DFT results

Q: What does PET-MAD-S 1.6 (machine-learned potential) give for Pb2CdHg3Se2Te4 in Cm?
A: The formation enthalpy is -0.36 eV/atom.

Q: What does PBE give for Ga2ScAlO6 in P1, No. 1 (remark: doubtful: it includes the strain energy of another functional's geometry)?
A: The formation enthalpy is -2.50 eV/atom.

Q: What does PET-MAD-S 1.6 (machine-learned potential) give for a 2D sheet of MoSeTe in C2/m, No. 12 (1-layer slab) (remark: doubtful: it includes the strain energy of another functional's geometry)?
A: The formation enthalpy is -0.50 eV/atom.

Task: estimate the PBE result for Ca2TiSnO6 in P4/mmm, No. 123.
Answer: formation enthalpy -2.58 eV/atom